DFT results

excess nitrogen atom in a-Ta75Si25, single cell, lowest-energy configuration, local environment Ta (2.11, 2.14, 2.15, 2.18, 2.22, 2.32 Å) by r²SCAN (remark: a learned potential made the glass) => N Bader charge -1.77 e, est. partial vol. of N 2.9 Å3, max. host atom displacement (Ta moves most) 0.21 Å
trigonal Al3Ni2 [P-3m1], N_i, another low-energy site, N coordinated by 4 Al and 1 Ni, 1.58 Å from the closest ideal Ni lattice site by r²SCAN => Bader charge on N -2.24 e, volume of the N atom's Bader basin 14.0 Å3
β-Si3N4(0001) (6.0 NH2/nm², 6.0 NH/nm²), N atom (in BClH3N2; bonded to 2 H and N; donating an H bond to N) of the adsorbed product of the step N-BCl2* + N2H4 → N-BCl(NHNH2)* + HCl (earlier: BCl3 binds at N-H and loses Cl as HCl), adsorption density 0.67 nm⁻² by r2SCAN on r2SCAN+rVV10 geometries (remark: the product may have lower forms) => ground-state Bader charge of N -0.79 e, Bader charge of N with the core hole (hole charge included) -0.94 e, Bader electron gain ΔN of the adsorbate in response to core ionization (overestimates the transferred charge) 0.16
α-cristobalite SiO2(101) with 4.9 Q³ silanols/nm², N atom (in C2H6GaN; bonded to 2 C and Ga; accepting an H bond from O) of the adsorbed product of the step O-Ga(NMe2)2* + H → O-Ga(NMe2)* + HNMe2 (earlier: Ga(NMe2)3 monomer binds at O-H and loses NMe2 as HNMe2), adsorption density 0.61 nm⁻² by r2SCAN on r2SCAN+rVV10 geometries (remark: the product may have lower forms) => ground-state Bader charge of N -1.20 e, Bader charge of N with the core hole (hole charge included) -1.17 e, ground-state spin moment localized on N 0.15 Bohr magnetons, N local magnetic moment (spin part, with core hole) 0.06 Bohr magnetons, Bader electron gain ΔN of the adsorbate in response to core ionization (overestimates the transferred charge) 0.22
bare Ge(100), with buckled dimers (p(2×2)), N atom (in C4H12NSi; bonded to 2 C and Si) of the adsorbed product of the step SiH2(NEt2)2 → SiH2(NEt2)* + NEt2*, coverage 0.78 per nm² by r2SCAN on r2SCAN+rVV10 geometries (remark: the product may have lower forms) => ground-state Bader charge of N -1.56 e, Bader charge of N with the core hole (hole charge included) -1.34 e, Bader electron gain ΔN of the adsorbate in response to core ionization (overestimates the transferred charge) 0.39
TiN(111), with a full layer of NH in the places of the next N, N atom (in C6H18N3Zr; bonded to 2 C and Zr; accepting an H bond from N; one of 3 alike) of the adsorbed product of the step N-H* + Zr(NMe2)4 → N-Zr(NMe2)3* + HNMe2, coverage 1.08 per nm² by r2SCAN on r2SCAN+rVV10 geometries (remark: an idealized termination; the product may have lower forms; the hole is probably overscreened in this small cell) => Bader charge of N with the core hole (hole charge included) -1.20 e, Bader electron gain ΔN of the adsorbate in response to core ionization (overestimates the transferred charge) 0.42
Ru(0001)-(1×1)-H with H in all fcc hollows, N atom (in C16H40N4Ta, which has no bond to the surface; bonded to H, 2 C and Ta) of reacted Ta(NtBu)(NEt2)3 (turned into C16H40N4Ta (with H from the slab, with no bond to the surface)), adsorption density 0.63 nm⁻² by r2SCAN on r2SCAN+rVV10 geometries (remark: other products may be lower) => ground-state Bader charge of N -1.23 e
gallium(III) nitride, Rh_i, charge +3, atom: N with 4 Ga at 2.01 to 2.05 Å and 1 Rh at 2.21 Å, 2.2 Å from the defect by r²SCAN => ground-state Bader charge of N -1.51 e, Δq_Bader(N) relative to the pristine bulk 0.10 e